First-principles data

* Mg4N2Se (space group Cmcm): PBEsol atomic volume 14 Å3/atom
* C15H10O2 (space group P-1), pressure: 0.5 GPa: HSE06+D3(BJ) (remark: doubtful: the cell isn't fully relaxed; without LO-TO splitting) highest optical phonon frequency at Γ 3264 cm⁻¹
* RuV7 (space group I4/mmm): r2SCAN+rVV10 average DOS within approximately ±0.2 eV of the Fermi level 1.067 states/eV per atom
* Hf2NiCu3AlGa (space group P3m1), at 2.5 GPa: CHGNet 0.3.0 (machine-learned potential) atomic volume 15 Å3/atom
* CoCrFe2 (space group I-4m2): PBEsol (remark: doubtful) average DOS within approximately ±0.2 eV of the Fermi level 1.272 states/eV per atom, mean magnitude of the group velocity on the Fermi surface 2.569 10⁵ m/s, spin polarization around the Fermi energy 2.27 %, maximum local spin moment 0.983 μ_B
* NiAs-type AlAs (space group P63/mmc), -1% uniaxial strain along [0001]: r2SCAN unit cell dimension a 3.770 Å, lattice parameter c 5.843 Å, density 4.705 g/cm³, avg. NN distance rNN 2.621 Å, shortest Al–neighbor distance in the first coordination shell 2.621 Å, maximum distance from Al to its first-shell neighbors 2.621 Å [expt.: unstrained AlAs (zincblende, F-43m): density 3.717 g/cm³ (300 K)]
* TeTi7 (space group Fm-3m), pressure: 12 GPa: LDA (VWN) average DOS within approximately ±0.2 eV of the Fermi level 1.272 states/eV per atom
* BaAg2Pd (space group Cmcm), +1.6% biaxial strain in the (100) plane: r2SCAN unit cell dimension a 4.472 Å, b-axis length 11.22 Å, lattice parameter c 8.112 Å, density 7.499 g/cm³, avg. NN distance rNN 2.853 Å, shortest Pd–neighbor distance in the first coordination shell 2.759 Å
* elemental sulfur (S) (space group Pnnm), (010) plane strained biaxially by +1.6%: r2SCAN+D3(BJ) E_strain 0.510 meV atom⁻¹, mean in-plane normal stress in the tension-positive convention 0.333 GPa
* Pd2RuSi4Zr (space group Pm): r2SCAN formation energy from the elements -0.5 eV per atom
* MoNi8V (space group P4/m): HSE06 bulk modulus 237 GPa
* Cu3Fe2Ir4 (space group C2/m): HSE06 total magnetic moment per atom 1.0 Bohr magnetons per atom